Calculated properties

rev-vdW-DF2 predicts that the CHCHCHC* → CHCHC* + CH* step on the Ni/Si-terminated NiSi(010) slab (bulk axes ordered b < a < c) (remark: this method missed its lab check; the surface itself rearranges) has an ETS − EIS, with the adsorbed reactant as initial state of 1.78 eV.

LAK on r2SCAN geometries predicts that InAs (F-43m) with Se on 1.56% of the As sites (2.8×10²⁰ cm⁻³) (periodic array of neutral dopants, at the undoped r2SCAN+rVV10 lattice, no spin-orbit coupling) (remark: not checked against measurements) has a free electrons per dopant of 1.

a collision-limit estimate on ωB97M-V//PBE0-D3(BJ) predicts that the gas-phase reaction ZnMe(NHEt) → ZnMe + NHEt (remark: not checked against measurements) has a common logarithm of an upper bound on the high-pressure-limit rate constant in s⁻¹ at 200 °C of -17.4, a common logarithm of an upper bound on the high-pressure-limit rate constant in s⁻¹ at 300 °C of -11.2 and a common logarithm of an upper bound on the high-pressure-limit rate constant in s⁻¹ at 400 °C of -6.8.

r2SCAN molecular dynamics gives the recoil ejection of F from the surface of fluorinated monoclinic HfO2(-111) at a coverage of 18.3 F nm⁻² (F atom 0.78 Å below the topmost atom, with 2 F-Hf bonds to the surface, recoil along the outward surface normal, 1.31 nm² cell, 0 K) (remark: not checked against measurements; from the kinematics of one elastic head-on hit from behind, so not a sputtering threshold) a minimum He ion energy needed to transfer the threshold recoil energy of 14.4 eV, a minimum Ne ion energy needed to transfer the threshold recoil energy of 8.27 eV, a minimum Ar ion energy needed to transfer the threshold recoil energy of 9.45 eV, a minimum Kr ion energy needed to transfer the threshold recoil energy of 13.7 eV, a minimum Xe ion energy needed to transfer the threshold recoil energy of 18.7 eV and a minimum incident electron energy to transfer the threshold recoil energy of 67.1 keV.

ωB97M-V//ωB97X-D3(BJ) gives gaseous V(OMe) (name: methoxovanadium) a GS spin multiplicity of 5.

ωB97M-V//ωB97X-D3(BJ) gives the pre-reaction complex of the gas-phase oxidative addition PtCl2(CO) + CH3CH2I → Pt(C2H5)Cl2I(CO) (multiplicity = 1) (remark: not checked against measurements) an enthalpy at 298 K with respect to the infinitely separated reactants of -132.7 kJ/mol.

PBEsol gives the Σ51 [1-10](117) symmetrical tilt grain boundary in face-centered cubic rhodium (remark: not checked against measurements) an interfacial work of separation of 4.28 J/m^2.

LAK + Landauer transport gives the fcc Rh(111)–C40 NbSi2(0001) contact (listed bottom to top, 3:1 surface-cell match, strain ≤ 1.5%, close-packed rows parallel) (remark: the same calculation in r2SCAN missed its lab check on sharp joins of pure metals; an idealized interface) an area-normalized resistance of 2.91 fΩ m², an electron reflection coefficient R (mean), bottom Rh side incidence of 90.2 %, a R̄ (incident from the upper NbSi2) of 36.4 % and a ballistic Landauer conductance per unit area of 0.2174 ×10¹⁵ S/m².

PBEsol on HSE06 geometries predicts that Fe on Hf's site in HfZrO4 (Pc) (polar orthorhombic phase, Hf and Zr in alternate (001) planes, charge 0, spin 3, about C1 symmetry, nucleus: Hf with 7 O at 2.02 to 2.31 Å, 4.0 Å from the atom with the most spin) (remark: a lower, rearranged state exists; not a gapped ground state in this method) has a spin density integrated over the atom's Voronoi cell of -0.005 electrons.

scalar-relativistic r2SCAN gives an isolated pair of neutral Fe and Ni atoms (lowest electronic state found, spin-unrestricted) an expectation value of the S² operator with the atoms 0.6 Å apart of 6.00, an expectation value of the S² operator with the atoms 0.7 Å apart of 2.02, an expectation value of the S² operator with the atoms 0.8 Å apart of 2.02, an expectation value of the S² operator with the atoms 0.9 Å apart of 2.02, an expectation value of the S² operator with the atoms 1 Å apart of 2.19 and an expectation value of the S² operator with the atoms 1.1 Å apart of 2.21.

r2SCAN gives Cu hopping between interstitial positions in cubic indium(III) phosphide (F-43m) (path: the lowest for long-range travel, charge +1) (remark: this method missed its lab check) a migration energy Em at ΔV/V0 = -1.5% (hydrostatic) of 0.738 eV, a migration energy Em at ΔV/V0 = +1.5% (hydrostatic) of 0.761 eV, a lowest migration barrier over all orientations under +2% biaxial strain in the (001) plane of 0.744 eV, a lowest migration barrier over all orientations with uniaxial stress along [110] giving -1% strain of 0.736 eV and a lowest migration barrier over all orientations with uniaxial stress along [110] giving +1% strain of 0.744 eV.

r2SCAN predicts that an O atom (bonded to 2 In, 1 Ga and 1 Zn at 1.87 to 2.19 Å) in amorphous In-Ga-Zn-O (In:Ga:Zn = 4:2:3) (non-defective cell, melt-quench realization 5) (remark: such values missed their lab check; a learned potential made the glass) has an electric quadrupole coupling constant C_Q of the O-17 nucleus of -3.09 MHz and an EFG asymmetry parameter η of 0.37.

PBE0-D3(BJ)//ωB97X-D3(BJ) predicts that the gas-phase reaction WCl5 + SiH3NHSiH3 → W(N(SiH3)2)Cl4 + HCl (second reactant: a molecular model of an imide bridge; surface modeled: silicon nitride) (remark: not checked against measurements; strong spin-orbit coupling is left out) has a reaction enthalpy ΔHr (298 K) of -17.7 kJ/mol.

ωB97M-V//ωB97X-D3(BJ) predicts that the gas-phase dissociation Ca(allyl)2⁺ → Ca(allyl)⁺ + allyl (remark: not checked against measurements) has a dissociation energy at 0 K of 0.99 eV.

r2SCAN + T-matrix and Boltzmann transport gives Br_N in 2H-aluminum nitride (direction-averaged, q = +2, n_def = 1e20 cm⁻³, carrier-phonon scattering not included) (remark: this method missed its lab check on dopants that give free carriers; the defect's scattering is probably a little low) a κL reduction at 300 K of 63 % and a defect contribution to the thermal resistivity at 300 K of 5.0 m K/kW.

optB88-vdW//rev-vdW-DF2 gives the reaction cyclo[CH2CH2CH2CHCHCH]* → chd* + H* on Ru/Si-terminated CsCl-type RuSi(110) (chd: 1,3-cyclohexadiene) (remark: the same calculation in rev-vdW-DF2 missed its lab check) an ETS − EIS, with the adsorbed reactant as initial state of 0.85 eV.